Computed values

Y5Ga2Sn (I4/mcm)
functional: r²SCAN
formation energy per atom: -0.70 eV/atom

Pd3TlH (Pm-3m)
functional: r²SCAN
Fermi-level DOS projected onto Pd 4d orbitals (per eV per Pd atom): 0.056
Fermi-level DOS projected onto Tl 6s orbitals (per eV per Tl atom): 0.042
Fermi-level DOS projected onto Tl 6p orbitals (per eV per Tl atom): 0.14
Fermi-level DOS projected onto H 1s orbitals (per eV per H atom): 0.013